Calculated properties

With r²SCAN, we obtain for silicon at the gallium position (Si_Ga) in Ta5Ga2C3 (R-3m) (substituted fraction x = 1/8) an average DOS within approximately ±0.4 eV of the Fermi level of 0.273 states/eV per atom.

Calculations on silver at the zinc position (Ag_Zn) (site 7 of 7) in HgZn7S7Te (Pm) (substituted fraction x = 1/14) with HSE (remark: doubtful) yield a calculated largest eigenvalue gap in the neighborhood of the Fermi level of 0.772 eV, a net spin magnetization integrated over the cell of 0.000 μ_B and a maximum spin magnetic moment on a single atom of 0.000 μ_B.